Computed values

[r2SCAN meta-GGA] ZnSnS2 [Pbca]: calculated band gap = 2.35 eV
[r2SCAN+rVV10] Li2ZnSe2 [P2/m]: calculated band gap = 2.41 eV
[HSE06 hybrid DFT] CuGa2PSe2 [I-4m2]: calculated band gap = 1.28 eV
[GW (G0W0@r2SCAN)] HfO(ClO₂)₂ [I2₁2₁2₁, #24]: calculated band gap = 5.34 eV
[GW (G0W0@r2SCAN)] LiRhGeO₄ [Imma, #74]: calculated band gap = 3.58 eV
[GW (G0W0@HSE06)] Sc4O4(OH)3F [Cm], start: HSE06: calculated band gap = 7.78 eV
[HSE06 hybrid DFT] TiPO3N [Ama2]: calculated band gap = 2.74 eV
[r2SCAN meta-GGA] PrTbO2Te [P4/mmm] (remark: 4f levels left out): calculated band gap = 1.53 eV
[HSE06 hybrid DFT] Tl₄(IO₃)I₃ [Cm, #8]: calculated band gap = 2.22 eV
[r2SCAN+rVV10] Cs₂PoSe₃ [Cm, #8]: calculated band gap = 1.80 eV
[r2SCAN meta-GGA] Ca2RhCuH6 [Fm-3m]: calculated band gap = 0.00 eV
[HSE06 hybrid DFT] KBiO2 [C2/c]: calculated band gap = 2.62 eV